The (11-20) surface of FeCo4Ni [P3m1] (7.4 Å film) was studied in HSE12 (remark: doubtful: the cells may differ in a second way, such as a distortion that only some of them made, so their differences needn't come from the stated change), where its magnetic moment per atom equals 2.1 μB per atom.

Within revTPSS, CrSb3SeS7 [R3m] is found to have a magnetic moment per atom of 0.2 μB per atom.

the MnAuAg(110) surface [I4mm, No. 107] (11.8 Å film) was studied in r²SCAN, where its magnetic moment per atom equals 1.5 μB per atom.

Within HSE12, Ti3IrCo2 [P4/mmm, No. 123] is found to have a magnetic moment per atom of 0.4 μB per atom.

Within r²SCAN, Mn2Co2Ni5 [C2/m, No. 12] is found to have a magnetic moment per atom of 1.6 μB per atom.

the Mn3Co(110) surface [Fm-3m, No. 225] (6.0 Å film) was studied in GGA-PBEsol (remark: doubtful), where its magnetic moment per atom equals 1.1 μB per atom.

the IrCo2NiGa4(11-20) surface [R-3m, No. 166] (8.2 Å film) was studied in HSE (remark: doubtful: the cells may be in different spin or electronic states, so their differences needn't come from the stated change), where its magnetic moment per atom equals 0.4 μB per atom.

Within HISS, the Pd2Ni(001) surface [Immm, No. 71] (12.2 Å film) (remark: doubtful: the cells may be in different spin or electronic states, so their differences needn't come from the stated change) is found to have a magnetic moment per atom of 0.6 μB per atom.

Within GGA-PBEsol, Nb2Co3Zn2 [R-3m, No. 166] is found to have a magnetic moment per atom of 0.1 μB per atom.

Within TM, the FeIr2Rh(100) surface [I4/mmm, No. 139] (3.8 Å film) is found to have a magnetic moment per atom of 0.9 μB per atom.

Within r²SCAN, Mg2VBr6 [C2/m, No. 12] is found to have a magnetic moment per atom of 0.3 μB per atom.

Within r²SCAN, a (001)-oriented slab of MoIr2 (about 11 Å thick ({0001} on the underlying hexagonal axes), with Co for the outermost Ir) is found to have a magnetic moment per atom of 0.4 μB per atom.

Within GGA-PBEsol, the (010) surface of RuIr2Co [Cm] (4.0 Å film) (remark: doubtful) is found to have a magnetic moment per atom of 0.6 μB per atom.

FeCo8Ni3 [P-31m, No. 162] was studied in r²SCAN, where its magnetic moment per atom equals 1.6 μB per atom.

The (100) surface of WV2O6 [P42/mnm] (4.6 Å film) was studied in GGA-PBEsol, where its magnetic moment per atom equals 0.4 μB per atom.

Within r²SCAN, the (110) surface of TaMnCo2 [Fm-3m] (4.2 Å film) is found to have a magnetic moment per atom of 1.3 μB per atom.